| compound | space group | case | method | remark | computed lowest direct band-gap energy E_dir [eV] | expt. |
|---|---|---|---|---|---|---|
| ordered Sc0.5In0.25Al0.25N | Cmmm | biaxial ε_∥ = -2%, (100) plane | DFT (PBEsol) | - | 0.715 | - |
| Br6Rb3Sc | R-3 | - | DFT-LDA | - | 3.397 | - |
| O3PdSr | C2/m | biaxial ε_∥ = +1%, (010) plane | SOGGA11 | - | 1.743 | - |
| SeSr | R3m | - | r2SCAN meta-GGA | - | 3.149 | SeSr (phase not stated): smallest direct gap 4.47 eV (2 K, at X) |
| RbGaC2O6 | R-3 | - | mBEEF | - | 4.909 | - |
| MoN4Zn3 | Pmn21 | biaxial ε_∥ = -1%, (001) plane | DFT (PBEsol) | - | 2.390 | - |
| CsPbSe3 | P-1 | - | HSE06 hybrid DFT | - | 1.302 | - |
| CuInSe2 | P-4m2 | - | r2SCAN+D3(BJ)-ATM | doubtful: the gap is so narrow that the bands may be crossed or inverted | 0.017 | CuInSe2 (chalcopyrite, I-42d): band gap 1.05 eV (p-type) |
| ZrPtGe | F-43m | - | HSE06 hybrid DFT | - | 2.479 | - |
| Cl2NbSe2 | C2/m | - | rVV10 | - | 0.492 | - |
| ordered Zn0.5Cd0.5Ga2O4 | C2/m | +2.4% [001]/[010] shear strain | GW (G0W0 from PBEsol) | - | 2.545 | - |
| NaNbSe2 | P63/mmc | - | WC | - | 1.222 | - |